DFT results

beta-Ga2O3 (space group C2/m), Fe on Ga's site next to Mg on Ga's site, charge +1, spin 3/2, on the Ga site with 6 O at a mean 2.00 Å and the Ga site with 6 O at a mean 2.00 Å, about C1 symmetry by DD-PBE0 on HSE06 geometries (remark: the ground state is unsure) -> total spin-up minus spin-down population of the Fe atoms 2.89 electrons, total spin-up minus spin-down population of the Ga atoms 0.03 electrons, total spin-up minus spin-down population of the Mg atoms 0.00 electrons, total spin-up minus spin-down population of the O atoms 0.08 electrons